Calculated properties

[RPBE ΔSCF on r2SCAN+rVV10 geometries] pristine tungsten (110) substrate, surface W atom (bonded to 10 W, and to C and Ru of the adsorbate; 0.1 Å above the adsorbate-free surface's top heavy atom) beside intact adsorbed Ru(EtCp)2, surface concentration Γ = 0.88 nm⁻² (remark: its lab check passed, but had no case like this; partly dissociated, with a bond stretched by over 18%): W 4f7/2 binding energy (referenced to the Fermi level, calibrated to one measured line) = 31.35 eV, W 4f7/2 core-level shift with respect to the substrate line = -0.05 eV